Simulation summary

According to rev-vdW-DF2, N2H4 adsorbed on Mo(110) precovered with 7.1 F per nm² (1.12 nm² cell) (remark: the layer rearranges into a higher form than its reference, and a lower one may exist) has a net Bader charge on the adsorbate of 0.19 e, a work function change on adsorption of -1.14 eV and a highest harmonic wavenumber of the adsorbate of 3375 cm-1.

According to r2SCAN+rVV10, Al(111)-supported Ti3 cluster (most stable horizontal arrangement) (remark: its magnetic state differs between methods) has a shortest Ti-Ti distance within the cluster of 2.55 Å, a shortest distance to a surface Al atom of 2.64 Å, a net Hirshfeld spin moment on the cluster of 3.6 μB and an adhesion energy against the free cluster frozen in this shape (positive if bound) of 7.93 eV.

At the HSE06 level, regular Al-O bonding site near the all-amorphous interface of Al2O3 on In3GaZn2O8 (0.0 Å into the amorphous Al2O3 from interface 1, total charge 0, reaction: among the atoms of Al-O + HF, a step that breaks Zn-O, Zn-O, O-H, O-Al and Al-O and forms Ga-O, Zn-O, Zn-O, Zn-O, O-H and Al-O) (remark: one path at one site in one model; may include a change elsewhere in the stack; not checked against measurements) shows an energy of the initial state relative to the neutral site alone and HF in the gas of 0.10 eV and an energy of the final state relative to the neutral site alone and HF in the gas of -0.10 eV.

According to CCSD(T) with measured sublimation enthalpies, the reaction Ir(MeCp)(cod)(g) + 4/11 (CH3)3CNH2(g) → Ir(s) + 1.886 cod(g) + 4/11 HCN(g) (cod: 1,5-cyclooctadiene) has a reaction enthalpy at 298 K of 1.29 eV.

According to DD-PBE0, O-site F in amorphous In-Zn mixed oxide ([In]:[Zn] = 1:1) (on O site, pre-defect bond distances to Zn/In/In = 1.95/2.05/2.11 Å) (remark: a learned potential made the glass; not checked against measurements; one site in one model; the ion has left its site, so it's more like an interstitial near a neutral vacancy) has a transition level below conduction band (+1/-1) of -0.62 eV.

At the TASK on r2SCAN geometries level, zinc-blende SiC (3C, F-43m) with 6.25% Sn substitution on the C sublattice (3.0×10²¹ dopants/cm³) (neutral dopants in a periodic supercell, undoped r2SCAN lattice parameters, without SOC) (remark: not checked against measurements; the doped cell is a semimetal; the conduction band edge is ill-defined) shows a shift on doping of the lowest level into which the conduction band edge splits of -0.795 eV, a spectral weight of the lowest level into which the conduction band edge splits of 29 %, a shift on doping of the second-lowest level into which the conduction band edge splits of 0.220 eV and a spectral weight of the second-lowest level into which the conduction band edge splits of 64 %.

At the r2SCAN with spin–orbit coupling + Boltzmann transport with a constant mean free path level, YVB4 [Pbam, No. 55] (geometry optimized at the r²SCAN level, axis convention c < a < b) (remark: the same calculation in r2SCAN missed its lab check; so anisotropic that a polycrystal's value can lie far from the mean) shows an ordinary weak-field Hall coefficient at 295 K (negative if electron-like) (field along a) of -27.5 ×10⁻¹⁰ m³/C, an ordinary weak-field Hall coefficient at 295 K (negative if electron-like) (field along b) of -20.7 ×10⁻¹⁰ m³/C, an ordinary weak-field Hall coefficient at 295 K (negative if electron-like) (field along c) of 19.9 ×10⁻¹⁰ m³/C and an ordinary weak-field Hall coefficient at 295 K (negative if electron-like) (averaged over directions) of -9.46 ×10⁻¹⁰ m³/C.

At the r2SCAN+rVV10 level, a shorted metal-ferroelectric-metal structure of Pca2_1 Hf0.5Zr0.5O2(001) with Ti-terminated TiN(111) as top and bottom electrodes (8 cation planes thick, ordered alloy, at -2% biaxial strain, rock-salt TiN strained to fit the film, abrupt single-domain model, polarization counted from cubic fluorite) (remark: not checked against measurements) shows an out-of-plane polarization in the film's middle as a share of the bulk's of 92 %.

At the r2SCAN+rVV10 level, the reaction Si-N + H2 → Si-H + H-N of one molecule with one Si-N bond in Si-rich hydrogenated amorphous silicon nitride (a-SiN:H, 13 at.% H, Si52N56H16 supercell) (at one 1.79 Å bond picked as typical, with the attacked Si bonded to 1 H, 2 N and 1 Si, and the leaving N to 3 Si at angles of 108° and 115° to the bond) (remark: barely checked against measurements; the glass is a bond-switching model; other bonds change too; probably about 0.2 eV too low, to judge by coupled cluster on molecules) shows a transition-state energy (relative to the free gas and the empty glass) of 2.51 eV and an activation barrier (from the molecule's lowest state beside the bond) of 1.92 eV.

According to r2SCAN+rVV10, the reaction O-H* + Hf(NMe2)4 → O-Hf(NMe2)3* + HNMe2 (Hf(NMe2)4 = tetrakis(dimethylamido)hafnium) on β-Si3N4(0001) with 6.0 OH and 6.0 NH per nm² (1.50 nm² cell) (remark: the slab has a lower form) has a length of the new Hf-O bond in the product of 2.02 Å.

At the PBEsol on r2SCAN+rVV10 geometries level, perovskite (SrTiO3)_8 containing 4 substitutional Ba at Sr positions (one quasi-random cell, (001) film at +2% biaxial strain, space group Ama2, pseudocubic axes a ≤ b) (remark: not checked against measurements; for one orientation of the dopants) shows a mean Born effective charge of Sr along a of 2.61 e, a mean Born effective charge of Sr along b of 2.61 e, a mean Born effective charge of Sr along c of 2.56 e, a mean Born effective charge of Ba along a of 2.81 e, a mean Born effective charge of Ba along b of 2.81 e and a mean Born effective charge of Ba along c of 2.71 e.

At the ωB97X-D3(BJ) level, an intermediate of the gas-phase ligand exchange TiI4 + TiCl4 → TiClI3 + TiCl3I (singlet, with both the old and the new bonds) shows an entropy at 298 K and 1 bar relative to the separated reactants of -152.2 J/(mol K) and a total Hirshfeld charge on the first reactant's atoms of 0.09 e.

According to r²SCAN, L11 PtCu [R-3m, No. 166] (geometry optimized at the r²SCAN level) has a product ρλ of resistivity and mean free path (constant mean free path, along a) of 6.73 ×10⁻¹⁶ Ω m², a product ρλ of resistivity and mean free path (constant mean free path, along c) of 15.3 ×10⁻¹⁶ Ω m² and a product ρλ of resistivity and mean free path (constant mean free path, from the conductivity's mean over directions) of 8.27 ×10⁻¹⁶ Ω m².

At the HSE06 on r2SCAN geometries level, an In atom (bonded to 5 O; to 6 O without the defect; 3.67 Å from the defect) at an O vacancy (charge +2; the missing O was bonded to 1 In and 2 Zn; nearest metals Zn at 2.2 Å, Zn at 2.3 Å, In at 2.4 Å, Zn at 3.1 Å and In at 3.1 Å) in amorphous In-Ga-Zn oxide (In:Ga:Zn = 2:1:3) (remark: such values missed their lab check, which had only other elements; a learned potential made the glass) shows a quadrupole coupling C_Q of ¹¹⁵In of -174 MHz.

According to LAK + Boltzmann transport with a constant mean free path, Pt5CdAs [P4/mmm, No. 123] (geometry optimized at the r²SCAN level) (remark: not checked against measurements) has a transverse orbital magnetoresistance Δρ/ρ (averaged over three axes, with field times mean free path at 100 T nm) of 1.9 %, a transverse orbital magnetoresistance Δρ/ρ (averaged over three axes, with field times mean free path at 1000 T nm) of 39 %, a longitudinal orbital magnetoresistance Δρ/ρ (averaged over three axes, with field times mean free path at 100 T nm) of 0.75 % and a longitudinal orbital magnetoresistance Δρ/ρ (averaged over three axes, with field times mean free path at 1000 T nm) of 14 %.

At the scalar-relativistic ωB97M-V level, a free pair of neutral nitrogen and sodium atoms (lowest state found, classical two-body scattering using the repulsive portion of V(R), COM collision energy) (remark: not checked against measurements) shows a momentum-transfer cross section (at 100 eV) of 1.60 Å², a momentum-transfer cross section (at 300 eV) of 0.828 Å², a momentum-transfer cross section (at 1000 eV) of 0.349 Å² and a momentum-transfer cross section (at 3000 eV) of 0.123 Å².